Simulation summary

binary-encounter-Bethe (BEB) theory on G0W0 levels//ωB97X-D3(BJ) gives gaseous As(NEt2)2(OH) (name: bis(diethylamino)(hydroxy)arsine) (remark: not checked against measurements) an electron energy E_max at peak ionization cross section of 74 eV.
binary-encounter-Bethe (BEB) theory on G0W0 levels//ωB97X-D3(BJ) gives gaseous Al(OEt)3 (name: triethoxoaluminium) (remark: not checked against measurements) an electron energy E_max at peak ionization cross section of 78 eV.
binary-encounter-Bethe (BEB) theory on G0W0 levels//ωB97X-D3(BJ) predicts that gaseous SiF3(O2CH) (name: trifluoro(formato)silane) (remark: not checked against measurements) has an electron energy E_max at peak ionization cross section of 108 eV.
binary-encounter-Bethe (BEB) theory on G0W0 levels//ωB97X-D3(BJ) predicts that gaseous GaF3(C2H4) (name: (ethylene)trifluorogallium) (remark: not checked against measurements) has an electron energy E_max at peak ionization cross section of 102 eV.
binary-encounter-Bethe (BEB) theory on G0W0 levels//ωB97X-D3(BJ) gives gaseous AsOCl2 (name: dichlorooxoarsenic) (remark: not checked against measurements) an electron energy E_max at peak ionization cross section of 74 eV.
binary-encounter-Bethe (BEB) theory on G0W0 levels//ωB97X-D3(BJ) gives gaseous Te2 (name: ditellurium) (remark: not checked against measurements) an electron energy E_max at peak ionization cross section of 46 eV.
binary-encounter-Bethe (BEB) theory on G0W0 levels//ωB97X-D3(BJ) gives gaseous CN (name: cyano radical) (remark: not checked against measurements) an electron energy E_max at peak ionization cross section of 86 eV.
binary-encounter-Bethe (BEB) theory on G0W0 levels//ωB97X-D3(BJ) gives gaseous Sr(allyl)2 (name: bis(allyl)strontium) (remark: not checked against measurements) an electron energy E_max at peak ionization cross section of 64 eV.
binary-encounter-Bethe (BEB) theory on G0W0 levels//ωB97X-D3(BJ) gives gaseous PMe2(NCO) (name: (isocyanato)dimethylphosphine) (remark: not checked against measurements) an electron energy E_max at peak ionization cross section of 76 eV.
binary-encounter-Bethe (BEB) theory on G0W0 levels//ωB97X-D3(BJ) predicts that gaseous SnF(hmds) (name: (bis(trimethylsilyl)amido)fluorotin) (remark: not checked against measurements) has an electron energy E_max at peak ionization cross section of 70 eV.
binary-encounter-Bethe (BEB) theory on G0W0 levels//ωB97X-D3(BJ) gives gaseous Se(iPr)2 (name: diisopropylselenium) (remark: not checked against measurements) an electron energy E_max at peak ionization cross section of 68 eV.
binary-encounter-Bethe (BEB) theory on G0W0 levels//ωB97X-D3(BJ) gives gaseous BClI (name: chloroiodoboron) (remark: not checked against measurements) an electron energy E_max at peak ionization cross section of 60 eV.